DFT results

Li$_{3}$Cu$_{4}$O$_{8}$ (space group No. 2) by r²SCAN => mass per unit volume 4.33 g/cm3, decomposition energy ΔE$_{d}$ (compound minus competing phases) 103 meV/atom, cohesive energy of the solid 3.90 eV atom⁻¹, DOS(E$_{F}$) 0.31 per eV per atom
LiZnGaAs2 (space group P-4m2) by r²SCAN => mass per unit volume 4.98 g/cm3, decomposition energy ΔE$_{d}$ (compound minus competing phases) 37 meV/atom, cohesive energy of the solid 2.85 eV atom⁻¹
rhodium germanide (space group No. 14) by r²SCAN => mass per unit volume 9.66 g/cm3, decomposition energy ΔE$_{d}$ (compound minus competing phases) 101 meV/atom, cohesive energy of the solid 5.12 eV atom⁻¹, DOS(E$_{F}$) 0.20 per eV per atom; vs measured: RhGe (Pnma): density 9.7 g/cm³ (experimental, not X-ray)
BaTa10C9 (space group P4/mmm) by r²SCAN => mass per unit volume 11.68 g/cm3, decomposition energy ΔE$_{d}$ (compound minus competing phases) 142 meV/atom, cohesive energy of the solid 8.03 eV atom⁻¹, DOS(E$_{F}$) 0.44 per eV per atom
ScTiN (space group No. 164) by r²SCAN => mass per unit volume 4.19 g/cm3, cohesive energy of the solid 5.89 eV atom⁻¹, DOS(E$_{F}$) 0.605 per eV per atom
Cs$_{2}$Zr$_{7}$Ta$_{2}$C$_{6}$Bi$_{4}$ (space group No. 147) by r²SCAN => mass per unit volume 7.71 g/cm3, decomposition energy ΔE$_{d}$ (compound minus competing phases) 57 meV/atom, cohesive energy of the solid 6.09 eV atom⁻¹
YSi$_{4}$ (space group No. 164) by r²SCAN => mass per unit volume 3.24 g/cm3, cohesive energy of the solid 4.82 eV atom⁻¹, DOS(E$_{F}$) 0.313 per eV per atom
TiNi$_{15}$Cu$_{14}$H$_{16}$ (space group No. 75) by r²SCAN => mass per unit volume 8.32 g/cm3, decomposition energy ΔE$_{d}$ (compound minus competing phases) 28 meV/atom, cohesive energy of the solid 3.64 eV atom⁻¹, DOS(E$_{F}$) 0.32 per eV per atom
rhombohedral bismuth by r²SCAN+rVV10 => mass per unit volume 9.77 g/cm3, cohesive energy of the solid 2.55 eV atom⁻¹, DOS(E$_{F}$) 0.075 per eV per atom; vs measured: density 9.8 g/cm³ (A7, 293 K), cohesive energy 2.15 eV per atom
CaMg2AsP (space group P3m1) by r²SCAN => mass per unit volume 2.89 g/cm3, decomposition energy ΔE$_{d}$ (compound minus competing phases) 4 meV/atom, cohesive energy of the solid 3.49 eV atom⁻¹
PtCu2Be8Zn (space group R3m) by r²SCAN => mass per unit volume 6.84 g/cm3, cohesive energy of the solid 4.05 eV atom⁻¹, DOS(E$_{F}$) 0.144 per eV per atom
Ta$_{4}$WC$_{4}$ (space group No. 129) by r²SCAN => mass per unit volume 15.07 g/cm3, decomposition energy ΔE$_{d}$ (compound minus competing phases) 1 meV/atom, cohesive energy of the solid 8.42 eV atom⁻¹, DOS(E$_{F}$) 0.44 per eV per atom